{"formula": "gas-phase dissociative electron attachment e⁻ + SiF3(iPr-amd) → SiF2(iPr-amd)⁻ (rearranged) + F", "case": "iPr-amd: N,N'-diisopropylacetamidinato", "xc": "B2GP-PLYP-D3(BJ)//ωB97X-D3(BJ)", "remark": "not checked against measurements", "0 K thermochemical threshold energy [eV]": 5.15}
{"formula": "the gas-phase ion-pair formation e⁻ + CoFCl(tmeda) → CoFCl⁻ + tmeda⁺ + e⁻", "case": "tmeda: tetramethylethylenediamine", "xc": "r²SCAN-D4//ωB97X-D3(BJ)", "remark": "not checked against measurements", "0 K thermochemical threshold energy [eV]": 6.53}
{"formula": "gas-phase dissociative electron attachment e⁻ + Zr(NMe2)3(SMe) → Zr(NMe2)3⁻ + SMe", "xc": "ωB97M-V//ωB97X-D3(BJ)", "remark": "not checked against measurements", "0 K thermochemical threshold energy [eV]": 3.77}
{"formula": "the gas-phase dissociative ionization e⁻ + YCp2Br → YCpBr + Cp⁺ + 2 e⁻", "xc": "ωB97M-V//ωB97X-D3(BJ)", "remark": "not checked against measurements", "0 K thermochemical threshold energy [eV]": 12.92}
{"formula": "gas-phase ion-pair formation e⁻ + SeH(NMe2) → SeH⁻ + NMe2⁺ (rearranged) + e⁻", "xc": "ωB97M-V//ωB97X-D3(BJ)", "remark": "not checked against measurements", "0 K thermochemical threshold energy [eV]": 5.65}
{"formula": "gas-phase ion-pair formation e⁻ + SbCl2(OiPr) → SbCl(OiPr)⁺ + Cl⁻ + e⁻", "xc": "PBE0-D3(BJ)//ωB97X-D3(BJ)", "remark": "not checked against measurements", "0 K thermochemical threshold energy [eV]": 7.47}
{"formula": "gas-phase dissociative electron attachment e⁻ + SeCl(OtBu) → SeCl + OtBu⁻", "xc": "ωB97M-V//ωB97X-D3(BJ)", "remark": "not checked against measurements", "0 K thermochemical threshold energy [eV]": 0.58}
{"formula": "gas-phase dissociative ionization e⁻ + Co(EtCp)F → CoF⁺ + EtCp + 2 e⁻", "xc": "B2GP-PLYP-D3(BJ)//ωB97X-D3(BJ)", "remark": "not checked against measurements", "0 K thermochemical threshold energy [eV]": 12.16}